DFT results

When Cl on O's site next to Y on Al's site in alpha-Al2O3 in R-3c (charge 0, spin 1/2, about C1 symmetry, nucleus: O with 3 Al at 1.80 to 1.91 Å and 1 Y at 2.16 Å, 2.16 Å from the atom with the most spin) is calculated with HSE06 (remark: this charge is never the stable one; the sign means little, as η is near 1), the quadrupolar coupling constant χ of oxygen-17 is -3.05 MHz and the η is 0.92.
We ran r2SCAN on HSE06 geometries on substitutional F on the O site next to substitutional Sr on the Hf site in ferroelectric orthorhombic hafnium(IV) oxide (charge 0, spin 1/2, on the O site with 3 Hf at a mean 2.10 Å, about C1 symmetry, nucleus: O with 1 O at 2.07 Å and 4 Hf at 2.17 to 2.33 Å, 2.07 Å from the atom with the most spin) (remark: this charge is never the stable one; the electron may be partly the host's own) and found that its quadrupolar coupling constant χ of oxygen-17 is -5.34 MHz and its net spin within the atom's Voronoi cell is 0.353 electrons.